DFT results

a-InGaZnO4, In atom (bonded to 5 O; 2.48 Å from the defect) at interstitial H (charge +1; as a hydroxyl; nearest metals Zn at 2.3 Å, In at 2.5 Å, In at 2.6 Å, Ga at 2.8 Å and Zn at 3.0 Å) by r2SCAN meta-GGA (remark: such values missed their lab check, which had only other elements; a learned potential made the glass) => quadrupole coupling C_Q of ¹¹⁵In 276 MHz, field-gradient asymmetry η 0.20